Formula  Symmetry  System  Method  Remark  Result  experiment
barium selenite (100)  P2_1/m  t_film = 8.9 Å  GGA-PBE  -  E_vac − E_CBM 0.9 eV  -
Sr2AgO4  I4/mmm  -  GGA-PBE  -  cell parameter a 4.097 Å; cell parameter along the c axis 12.47 Å; ρ 5.508 g/cm^3; mean NN distance 2.157 Å; smallest interatomic separation 2.049 Å  -
hcp Ag  P63/mmc  (11-20) surface, 5.9 Å film  DFT-LDA  doubtful  electronic density of states near the Fermi level (within about 0.2 eV) 0.439 states/eV per atom  -
fcc iridium (110)  Fm-3m  t_film = 8.2 Å  revPBE  -  electronic density of states near the Fermi level (within about 0.2 eV) 1.256 states/eV per atom  -
AuIn2  -  film with its surfaces parallel to the (111) planes, approx. thickness 11 Å, Al instead of the outermost In  GGA-PBEsol  -  electronic density of states near the Fermi level (within about 0.2 eV) 0.393 states/eV per atom  -
ordered W0.5Mo0.5 (100)  Cmmm  t_film = 6.3 Å  rVV10  -  electron work function 4.4 eV  -
Cd5SSe2Te2  R3m  (11-20) surface, 8.9 Å film  PET-MAD-S 1.6 (machine-learned potential)  -  surface energy 0.3 J m-2  -
Hg3ZnSeSTe2  Cm  -  GGA-PBEsol  -  formation energy from the elements -0.2 eV per atom  -
ordered W0.5Mo0.5Te2  Pmma  free-standing 2D crystal, 3-layer slab  DFT-LDA  doubtful  hole effective mass m_h* harmonically averaged over directions 0.546 m₀  -
Sn3SeS5  -  free-standing 2D crystal  PBE+D3(BJ)  doubtful  ionization energy 6.4 eV  -
SrCaGaTaO6  I-4  -  LDA (VWN)  doubtful: it includes the strain energy of another functional's geometry  enthalpy of mixing ΔH_mix from the I4/m end members Sr2GaTaO6 and Ca2GaTaO6 4.500 meV/atom  -
rocksalt common salt (001)  -  t_film = 11.2 Å  HSE06@PBE  -  ionization energy 7.7 eV  NaCl (Fm-3m): ionisation energy = 8.54 eV (photoelectric threshold)